First-principles data

According to r²SCAN, tetragonal Bi2Pd9Ca (P4/mmm) has an electrons per atom (filled shells, Pd 4d) of 9.4, a band centre from the Fermi level (filled shells, Pd 4d) of -2.63 eV, an electrons per atom (filled shells, Bi 6s) of 1.7, a band centre from the Fermi level (filled shells, Bi 6s) of -11.31 eV, an electrons per atom (filled shells, Bi 6p) of 2.9 and a band centre from the Fermi level (filled shells, Bi 6p) of -4.70 eV.
According to r²SCAN, trigonal SnCuAgF6 (P-31c) has an electrons per atom (filled shells, Sn 5p) of 0.7, a band centre from the Fermi level (filled shells, Sn 5p) of -8.00 eV, an electrons per atom (filled shells, F 2p) of 5.6 and a band centre from the Fermi level (filled shells, F 2p) of -6.61 eV.
According to r²SCAN, tetragonal Ru2NiYB (P4/mmm) has an electrons per atom (filled shells, Y 4d) of 2.1, a band centre from the Fermi level (filled shells, Y 4d) of -2.28 eV, an electrons per atom (filled shells, Ni 3d) of 8.8, a band centre from the Fermi level (filled shells, Ni 3d) of -2.02 eV, an electrons per atom (filled shells, Ru 4d) of 7.3 and a band centre from the Fermi level (filled shells, Ru 4d) of -2.16 eV.
At the r²SCAN+rVV10 level, Cs6H2BrF3 (C2/m) shows an electrons per atom (filled shells, Cs 5p) of 5.9, a band centre from the valence band top (filled shells, Cs 5p) of -8.03 eV, an electrons per atom (filled shells, H 1s) of 1.6, a band centre from the valence band top (filled shells, H 1s) of -0.09 eV, an electrons per atom (filled shells, Br 4p) of 5.8 and a band centre from the valence band top (filled shells, Br 4p) of -2.13 eV.
At the r²SCAN level, tetragonal In2Pt9Rh (P4/mmm) shows an electrons per atom (filled shells, In 5p) of 2.1 and a band centre from the Fermi level (filled shells, In 5p) of -4.87 eV.
At the r²SCAN level, monoclinic NpLa2TlO8 (P2/m) shows an electrons per atom (filled shells, O 2p) of 4.6 and a band centre from the valence band top (filled shells, O 2p) of -1.99 eV.
At the r²SCAN+U level, monoclinic TaCoO4 (P2/c) shows an electrons per atom (filled shells, Co 3d) of 7.1, a band centre from the valence band top (filled shells, Co 3d) of -2.52 eV, an electrons per atom (filled shells, Ta 5d) of 2.3, a band centre from the valence band top (filled shells, Ta 5d) of -4.48 eV, an electrons per atom (filled shells, O 2p) of 4.9 and a band centre from the valence band top (filled shells, O 2p) of -3.39 eV.
According to r²SCAN, orthorhombic AgSc6Te2 (Pnma) has an electrons per atom (filled shells, Sc 3d) of 1.9, a band centre from the Fermi level (filled shells, Sc 3d) of -1.36 eV, an electrons per atom (filled shells, Ag 4d) of 9.7, a band centre from the Fermi level (filled shells, Ag 4d) of -5.47 eV, an electrons per atom (filled shells, Te 5s) of 1.7 and a band centre from the Fermi level (filled shells, Te 5s) of -12.62 eV.